DFT results

Crystal; Space group; Case; Method; Remark; Result
SrMg2Hf2O7; I4/mmm; -; DFT-PBEsol; -; Debye temperature from elastic constants 524.9 K
cubic RhMn; Pm-3m; -; vdW-DF-cx+SOC; -; total magnetic moment per atom 2.0 μB/atom
orthorhombic Pb3Ge5; Amm2; -; DFT-HSE06; -; compression modulus 47 GPa
orthorhombic Si5C3; Amm2; -; DFT-PBEsol; -; longest Si bond length in the first coordination shell 2.043 angstrom
cubic AlCaF6; Fm-3m; +0.75% uniaxial strain along [111]; DFT-HSE06; -; "density of states N(E) averaged over approximately EF ± 0.2 eV 1.220 states/eV per atom; strain energy 0.071 meV per atom; axial stress under uniaxial loading (tensile positive) 0.166 GPa"
tetragonal ZrZnAg2Te4; I-4; -; DFT-PBEsol; -; Debye temperature from elastic constants 129.3 K
orthorhombic ordered In0.5Al0.5P; Pmm2; -; DFT-PBEsol; -; "polycrystalline transverse sound velocity 3.198 km/s; Debye temperature from elastic constants 374.6 K"
cubic Al4As3Bi; P-43m; -; PET-OMAD-S (machine-learned potential); without LO-TO splitting; highest Γ-point phonon frequency 364 1/cm
tetragonal InAgCa2Se4; I-42m; -; DFT (LDA); -; formation enthalpy -1.0 eV atom⁻¹
cubic CdPd7; Fm-3m; +1.2% uniaxial strain along [110]; DFT-r2SCAN; -; lowest optical phonon frequency at Γ (imaginary shown as negative) 86.74 1/cm
cubic GaPd2Zr; Fm-3m; -; HSE12; -; "density of states N(E) averaged over approximately EF ± 0.2 eV 0.484 states/eV per atom; average Fermi velocity 5.027 10⁵ m/s"
monoclinic ordered Mg0.75Hg0.25O; C2/m; -; DFT-PBEsol; without LO-TO splitting; highest Γ-point phonon frequency 538 1/cm